r2SCAN + a Boltzmann size-effect model gives tetragonal diplatinum silicide (space group I4/mmm) (J ⟂ [1-11] within the (110) surface plane, single crystal, Fuchs-Sondheimer-type diffuse surfaces with p = 0) (remark: not checked against measurements; its bulk resistivity comes from a calculation that missed its lab check) a ρ(295 K) of a square wire, w = h = 5 nm of 33.4 μΩ-cm, a ρ(295 K) of a square wire, w = h = 10 nm of 18.8 μΩ-cm and a ρ(295 K) of a square wire, w = h = 20 nm of 11.4 μΩ-cm. DD-PBE0 on HSE06 geometries predicts that a vacancy of O in cubic Y2O3 (space group Ia-3) (charge -1, spin 1/2, about C1 symmetry, nucleus: Y with 5 O at 2.28 to 2.30 Å, 4.0 Å from the atom with the most spin) has a net spin within the atom's Voronoi cell of 0.116 electrons. GGA-PBEsol predicts that hexagonal LaRh3Ga2 intermetallic (space group P6/mmm) (geometry optimized at the r²SCAN level) has an average Fermi velocity of 6.32 ×10⁵ m/s. ωB97M-V/C-PCM//B3LYP-D4 predicts that H3PO4 attack on a Ge(OH)3-OGeH3 cluster representing GeO2 with Ge–O bond rupture in aqueous medium (associative pathway, 3 additional explicit waters, etchant concentration 1 mol/L) (remark: this method missed its lab check) has a product-complex free energy at 25 °C, referenced to the free reactants of 18.4 kJ/mol.